Calculated properties

When interstitial O in β-Ga2O3 (C2/m) (net spin 0 μB at charge 0 and 1 μB at charge -1, in a metastable form at charge 0) is calculated with HISS (remark: a lower electronic state was found; one charge is never the lowest (negative U); such values missed their lab check), the optical ionization energy (vertical) for electron detrapping from charge -1 is 4.42 eV. We ran r2SCAN+rVV10 on CF2 adsorbed on hydroxylated α-Al2O3(0001), with 5.1 terminal OH and 5.1 bridging OH per nm² (coverage 0.73 per nm², intact) (remark: at best metastable, as a reacted form is lower in r2SCAN+rVV10; a bond of the surface opens) and found that its net charge of the adsorbed species by Bader partitioning is -0.25 e and its E_vac(after adsorption) − E_vac(before adsorption) is 0.37 eV. We ran r2SCAN meta-GGA on Na on Ga's site in wurtzite GaN (P63mc) (charge -1, Cs but nearly C3v symmetry, local vibrational mode: the 4th highest of 8, mostly of atoms other than the defect's Na) (remark: may lie within the host's longitudinal optical band) and found that its mode kinetic energy fraction on N at 2.19 Å from the defect Na atom (higher value of 2 such neighbors) is 0.38, its KE(N)/KE(mode) for N at 2.19 Å from defect Na (lower ratio of 2 such atoms) is 0.24 and its fraction of the mode's kinetic energy on one N atom 2.20 Å from the defect Na atom is 0.08. We ran r2SCAN+rVV10 on the band of the bend of OH bonded to Si (the 2nd highest in wavenumber of 4 such; one mode per cell) at the reacting site after the step O-H* + Si(nPr)(OMe)3 → O-Si(nPr)(OMe)2* + MeOH on α-cristobalite SiO2(101) with a single-silanol density of 4.9 nm⁻² (1.6 nm² cell) (remark: the product may have lower forms) and found that its share of the assigned vibration in the band is 77 %. When polar o-Hf0.5Zr0.5O2 with 3.12% of the cations replaced by Ba and 1.56% of the O sites left vacant as compensation ((001) film at 0% biaxial strain, one quasi-random Zr16Hf15BaO63 cell, uniform polarization reversal with oxygen crossing the cation planes, through Pbcm) is calculated with r2SCAN+rVV10, the volume per cation at the transition state is 33.11 Å^3 and the theoretical Eg (at the transition state) is 4.02 eV. When BH2N(C(CH3)(NCH3))(CH3)* → BHN(C(CH3)(NCH3))(CH3)* + H* on the Ru(10-11) surface is calculated with rev-vdW-DF2 (remark: this method missed its lab check; a lower, chelated state may have been missed), the activation energy from the adsorbed reactant is 0.17 eV. We ran HSE06 (partly with r2SCAN force constants) + T-matrix and Boltzmann transport on interstitial N in zinc-blende InP (F-43m) (neutral, 1 unpaired electron, 1e20 defects/cm³) (remark: the same calculation in r2SCAN missed its lab check; leaves out scattering by the defect's spin or reorientation; from a small supercell, whose images affect the defect strongly; rough, as an atom is too loosely held to be harmonic) and found that its lattice contribution to the thermal conductivity at 200 K is 37.9 W/m·K, its lattice contribution to the thermal conductivity at 400 K is 21.4 W/m·K and its lattice contribution to the thermal conductivity at 600 K is 15.0 W/m·K. We ran DFT (PBEsol) on atomic nitrogen adsorbed on the (110) surface of nickel monoaluminide (#221) (unreconstructed, with the step along [1-11], on the vicinal (5 4 -1) surface with terraces 10.5 Å wide, one N per 9.9 Å of step, with N in the terrace's middle, bonded to 2 Ni of the terrace and 2 Al of the terrace) (remark: converged only to about 0.04 eV) and found that its work function change relative to the clean surface is -0.04 eV. We ran ωB97X-D3(BJ) on gaseous TeMe(NHtBu)⁺ (doublet, cation of: (tert-butylamido)(methyl)tellurium) (remark: the ion is at best metastable) and found that its Hirshfeld charge on Te is 0.58 e, its Hirshfeld charge on the CH₃ ligand is 0.12 e, its Hirshfeld charge of the NHtBu ligand is 0.30 e, its Hirshfeld spin density on Te is 0.57, its net Hirshfeld spin population (α − β) on Me is 0.03 and its Hirshfeld spin population on the tert-butylamido ligand is 0.40. When aqueous [Sb(C2O4)(OH)4]⁻ (octahedral, singlet, ligand bound by 2 carboxyl O; ligand, in any protonation state: oxalate) is calculated with ωB97M-V/SMD//B3LYP-D4 with no outer waters, the HOMO energy is -10.378 eV, the LUMO level (possibly a diffuse orbital) is 0.201 eV, the solvation free energy (continuum model) is -273.4 kJ mol⁻¹ and the total dipole moment (COM origin) is 12.22 D. When F on O's site next to a vacancy of Be in wurtzite BeO (P63mc) (in its lowest form at each charge) is calculated with r2SCAN meta-GGA (remark: the spin is unsure; not checked against measurements), the relaxation volume for q = +1, EF at the VBM is 2.5 Å^3, the relaxation volume in charge state +1 with the Fermi level at the conduction band minimum is 10.4 Å^3, the formation energy shift per percent of tensile biaxial (001) strain, q = +1, at EF = EV is -10 meV/%, the strain sensitivity of the defect formation energy under [100] uniaxial tensile stress, signed minimum over orientations (q = +1, Fermi level at VBM) is -16 meV/% and the upper limit over orientations of the formation energy vs. tensile strain slope, uniaxial stress along [100], charge +1, Fermi energy at the valence band edge is 21 meV/%. When bromine trapped by the molybdenum vacancy in molybdenum mononitride (#62) (Br next to 5 Mo and 6 N, host N displaced off the lattice sites, including the vacancy's formation, Br taken from HBr with release of H2, removed Mo referred to the pure element) is calculated with r2SCAN+rVV10 on rescaled r2SCAN geometries (remark: not checked against measurements; the defect's cell may have distorted, which slightly raises its energy; the small cell strains the trapped impurity, raising its energy), the solution energy E_sol excluding zero-point energy is 7.03 eV and the solution energy with zero-point vibrational energy (ZPVE) evaluated at the r2SCAN level is 7.05 eV. When ZrO2 (orthorhombic, Pca21, polar) with 3.12% of the anions replaced by N and 3.12% by F (stress-free, Zr32O60N2F2 cell, uniform polarization reversal with oxygen crossing the cation planes, through Pbcm) is calculated with HSE06 on r2SCAN+rVV10 geometries (remark: not checked against measurements), the ferroelectric switching barrier is 161.3 meV per formula unit. We ran HSE06 hybrid DFT on V_Si near the interface of SiO2 on the 4H polytype of SiC, (11-20) face (0.7 Å into the 4H-SiC from interface 1, at a site bonded to 3 C + 1 O) (remark: one site in one model; a metastable level; this method missed its lab check) and found that its trap energy ET − EV for the -2/-3 transition, with EV of 4H-SiC is 3.05 eV, its EC − ε(-2/-3) of 4H-SiC is 0.09 eV, its thermodynamic charge-state transition energy (-2/-3) measured from the valence band top of amorphous SiO2 is 5.45 eV and its E_CBM(a-SiO2) − ε(-2/-3) is 2.02 eV. When Ca migration by the vacancy mechanism in TaN (P-62m) (on Ta's site, paired with a vacancy of Ta) is calculated with PBEsol on r2SCAN geometries (remark: the same calculation in r2SCAN missed its lab check; may not be converged with the cell's size), the Q at fixed vacancy concentration is 4.31 eV. We ran r2SCAN meta-GGA on wurtzite AlN alloyed with Ca and Zr at 16.7% and 16.7% of the cation sites, respectively ((0001) film at +1% biaxial strain, one quasi-random Al32Ca8Zr8N48 cell, lowest unconstrained path found for polarization reversal in 48 formula units) (remark: not checked against measurements) and found that its ferroelectric switching barrier is 40.2 meV per formula unit. When the formation of the [AsO(C6H4O2)]⁻ anion by H⁺ release from aqueous [As(C6H4O2)(OH)] (ligand, in any protonation state: catecholate) is calculated with ωB97M-V/SMD//B3LYP-D4 with 12 explicit outer waters (remark: this method missed its lab check; the method's mean absolute error on like measurements is 1.6 log units), the acid dissociation exponent at 25 °C is 6.2 and the standard Gibbs free energy of reaction at 25 °C is 35.2 kJ mol⁻¹. We ran r2SCAN meta-GGA on an O atom (bonded to 1 In and 3 Zn; 3.67 Å from the defect) at an O vacancy holding two H (charge 0; as two H on metals; the missing O was bonded to 4 In; nearest metals In at 2.2 Å, In at 2.3 Å, In at 2.4 Å, In at 2.8 Å and Zn at 3.0 Å) in amorphous multicomponent oxide with In, Ga and Zn cations in a mole ratio of 2:1:3 (remark: such values missed their lab check; a learned potential made the glass) and found that its ¹⁷O quadrupole coupling C_Q (eQV_zz/h) is -2.66 MHz and its electric field gradient asymmetry parameter is 0.43. We ran r2SCAN meta-GGA on polar orthorhombic (Pca21) Hf0.5Zr0.5O2 with Y on 3.12% of the cation sites and F on 1.56% of the anion sites (stress-free, one quasi-random Zr16Hf15YO63F cell) and found that its mean static dielectric constant at fixed strain is 23.5, its static dielectric constant along the long a axis at fixed strain is 20.4, its εb at fixed strain (static) is 25.4 and its static dielectric constant along the polar c axis at fixed strain is 24.7. We ran PBEsol on HSE06 geometries on a substitutional Sc impurity at the Mg site complexed with a vacant Mg site in magnesium oxide (charge 0, spin 1/2, about Cs symmetry, nucleus: Sc with 6 O at 2.03 to 2.18 Å, part of the defect, 4.59 Å from the atom with the most spin) (remark: HSE06, which gave the structure, may spread the hole too far) and found that its atomic spin population (Voronoi partitioning) is 0.000 electrons. We ran RPBE//rev-vdW-DF2 on the surface step Ni(CO)4(ads) → Ni(CO)3(ads) + CO(ads) on Ni/Si-terminated NiSi(111) with a preadsorbed CH3 coverage of 3.5 nm⁻² (1.16 nm² cell) (remark: the layer rearranges into a higher form than its reference, and a lower one may exist; it binds differently on the clean surface; the clean surface's value is doubtful) and found that its coverage-induced shift of the transition-state energy from its clean-surface value, both relative to the gas phase is 0.86 eV. We ran r2SCAN+rVV10 on Ar/1H-MoSe2 (one Ar atom, free-standing monolayer, one top-side V_Se) (in its physisorption well on the upper side) and found that its height above the sheet's mid-plane is 4.11 Å, its in-plane radial distance r from the defect center is 0.00 Å, its Ar Bader charge is -0.02 e, its shortest guest–sheet Ar–Se distance is 3.97 Å, its maximum atomic displacement in the sheet is 0.00 Å and its net spin moment is 0.00 Bohr magnetons. When Rh on Ba's site in rhombohedral BaTiO3 (R3m) is calculated with r2SCAN meta-GGA, the net atomic charge of Rh from Bader analysis, defect charge state +2 is 1.55 e, the net atomic charge of Rh from Bader analysis, defect charge state +1 is 1.29 e, the net atomic charge of Rh from Bader analysis, defect charge state 0 is 0.95 e and the net atomic charge of Rh from Bader analysis, defect charge state -1 is 0.61 e. We ran PBEsol ΔSCF on r2SCAN+rVV10 geometries on a C atom (in C6H19AlN3; bonded to 3 H and N; C-N 1.45 Å; one of 4 alike) of reacted Al(NMe2)3 (turned into C6H19AlN3 (with H from the slab, on O)) on (OH + H)/Si(100)-(2×1) (one pair per dimer, all OH on one side of the row) (coverage 0.85 per nm²) (remark: not checked against measurements; the surface is metastable, as it has a lower form; other products may be lower) and found that its C 1s CLS (reference: C bonded to 3 H and N in gas-phase Al(N(CH3)2)3) is -0.84 eV. When the breaking of the Si-O bond in a cluster model of SiO2, Si(OSiH3)3-OH, on reaction with NH2O⁻ in the aqueous phase (3 further explicit waters, etchant at 1 mol/L, associative path) is calculated with r2SCAN-D4/SMD//B3LYP-D4 (remark: this method missed its lab check), the ΔGRC relative to isolated reactants (T = 25 °C) is -30.0 kJ mol⁻¹, the G(TS1) − G(separated reactants) for Si–O bond formation with H transfer at 25 °C is 10.2 kJ mol⁻¹, the relative Gibbs energy of the intermediate adduct (25 °C, separated reactants taken as zero) is -7.1 kJ mol⁻¹, the relative free energy of TS2 at 25 °C (Si-O cleavage, separated reactants taken as zero) is 57.0 kJ mol⁻¹ and the G(product complex) − G(separated reactants) at 25 °C is 37.5 kJ mol⁻¹. We ran r2SCAN on HSE06 geometries on S on N's site in wurtzite AlN (P63mc) (charge 0, spin 1/2, about Cs symmetry, nucleus: N with 4 Al at 1.85 to 1.90 Å, 3.29 Å from the atom with the most spin) and found that its ¹⁴N nuclear quadrupole coupling constant is -0.18 MHz and its atomic spin population (Voronoi partitioning) is 0.058 electrons. When water-induced In–O bond scission in aqueous InF2(H2O)-OIn(OH)2(H2O) (a molecular model of In2O3) (3 further explicit waters, in pure water, hydrolysis) is calculated with ωB97M-V/C-PCM//B3LYP-D4 (remark: this method missed its lab check; the metal has fewer neighbors than in many solids, so may react far more easily than its film; the metal may hold too few waters; ωB97M-V's barriers on metals are below measured ones; forms with a further bridge, which can be much lower, were left out), the Δ‡G at 25 °C (greatest increase from the reactants or any preceding local minimum) is 47.3 kJ mol⁻¹ and the decadic logarithm of the Eyring–Polanyi rate per bond in s⁻¹ at 25 °C in neat water is 4.5. When an O interstitial defect in luzonite Ga3AlAs4 (an ordered alloy) is calculated with r2SCAN meta-GGA, the nearest-neighbour O–Al distance, charge state -2 is 1.84 Å. When Al(CH3)3* → Al(CH3)2* + CH3* on I-precovered (5.2 nm⁻²) Al/Sc-terminated Al3Sc(111) (1.16 nm² cell) is calculated with rev-vdW-DF2 (remark: the layer rearranges into a higher form than its reference, and a lower one may exist), the r(Al···C) of the scissile bond in the transition structure is 2.86 Å, the modulus of the imaginary harmonic frequency of the transition structure on a rigid slab is 75 cm^-1, the net Bader charge of the adsorbate at the transition state is -0.69 e and the zero-point vibrational energy correction to the forward reaction barrier is 0.02 eV. We ran spin-polarized r2SCAN+rVV10 on geometries relaxed without spin on a short-circuited capacitor of tetragonal P4mm PbTiO3 (001) between a SrO-terminated SrRuO3(001) bottom electrode and an Ir(001) top electrode (17 cation planes thick, ending in TiO2, cubic perovskite SrRuO3 and fcc Ir strained to fit the film, abrupt single-domain model, polarized away from the top interface, reached by spontaneous reversal from the opposite polarity) (remark: the same calculation in HSE06 missed its lab check; carriers spilled into the film in r2SCAN+rVV10, so barriers and fields reflect a pinned band edge, not the interface) and found that its electron barrier height for polarization directed away from the interface is 0.52 eV, its n-type Schottky barrier with polarisation pointing towards the interface is -0.30 eV, its Φp (P pointing away from the interface) is 1.47 eV and its φBp at the interface where P points from the film into the electrode is 2.29 eV. When thermal ALD of HfSi on Si-terminated HfSi(210) (axes b < c < a) from HfF4, then SiH3N(CH3)2 (doses: 10 Pa for 2 s then 100 Pa for 10 s, with 5 s purges) is calculated with a mean-field microkinetic model on rev-vdW-DF2 (worse than guessing on published processes) (remark: this model missed its lab check; saturation is unsure, as dense layers rebuild the surface; no growth of HfSi, with solid C favoured; that may be false, as this functional puts deposition too far uphill; growth may be false, as a reactant would probably just condense), the net growth per cycle (GPC) of Hf at 200 °C is 0.00 atoms/nm² and the net growth per cycle (GPC) of Si at 200 °C is 0.00 atoms/nm². When a substitutional Fe impurity at the Si site in zinc-blende GeSi (ordered model, charge -2, 4 unpaired electrons) is calculated with DFT (PBEsol) (remark: its small supercell probably lowers the symmetry; sensitive to a small gap between the defect's levels), the stretching force constant between iron and each of its 4 nearest germanium atoms is 7.7 eV/Å².